Calculations on a neutral carbon vacancy (V(C)) (site 2 of 2) in rhombohedral Zr₈C₄N₃O (space group #166) (32-atom cell) with r²SCAN yield an average outward movement of the atoms coordinating the defect site of 0.063 angstrom and a largest host-atom relaxation distance of 0.067 angstrom.
With r²SCAN, we obtain for a neutral palladium vacancy (V(Pd)) in rhombohedral Ti₂PdN (space group #166) (28-atom cell) an average outward movement of the atoms coordinating the defect site of -0.006 angstrom and a largest host-atom relaxation distance of 0.036 angstrom.
Calculations on a neutral titanium antisite on the platinum site (Ti(Pt)) in trigonal TiPtS₄ (space group #164) (24-atom cell) with rev-vdW-DF2 yield an average outward movement of the atoms coordinating the defect site of 0.056 angstrom and a largest host-atom relaxation distance of 0.201 angstrom.
With r²SCAN, we obtain for a neutral Si vacancy in Y3Si2 (space group P4/mbm) (30-atom cell) an average outward movement of the atoms coordinating the defect site of 0.065 angstrom and a largest host-atom relaxation distance of 0.100 angstrom.
With r²SCAN, we obtain for a neutral molybdenum vacancy (V(Mo)) in tetragonal MoPd₃ (space group #139) (36-atom cell) an average outward movement of the atoms coordinating the defect site of 0.017 angstrom and a largest host-atom relaxation distance of 0.052 angstrom.
With r²SCAN, we obtain for a neutral copper antisite on the platinum site (Cu(Pt)) in monoclinic Co₃PtCu₄ (space group #10) (32-atom cell) an average outward movement of the atoms coordinating the defect site of -0.035 angstrom and a largest host-atom relaxation distance of 0.061 angstrom.
Calculations on a neutral arsenic vacancy (V(As)) (site 2 of 2) in monoclinic InGa₇P₆As₂ (space group #8) (32-atom cell) with r²SCAN yield an average outward movement of the atoms coordinating the defect site of -0.151 angstrom and a largest host-atom relaxation distance of 0.419 angstrom.
With r²SCAN+rVV10, we obtain for a neutral Se vacancy (site 3 of 3) in WMo3Se6Te2 (space group P-6m2) (36-atom cell) an average outward movement of the atoms coordinating the defect site of 0.016 angstrom and a largest host-atom relaxation distance of 0.111 angstrom.